Computed values

Formula & Case & Functional & Remark & Shortest bond length Zn-O [Å] & Longest bond length Zn-O [Å] & Shortest bond length Zn-F [Å] & Longest bond length Zn-F [Å] \\
\hline
fluorinated wurtzite ZnO(10-10) (F coverage 11.9 nm⁻²) & surface Zn atom (bonded to 2 O and 3 F; 2.5 Å below the adsorbate-free surface's top heavy atom) beside reacted InMe3 (split into C2H6In (on F and O) and CH3 (on Zn)), 0.75 nm⁻² coverage & r²SCAN+rVV10 & the surface is metastable, as it has a lower form; other products may be lower & 1.94 & 2.07 & 2.01 & 2.07 \\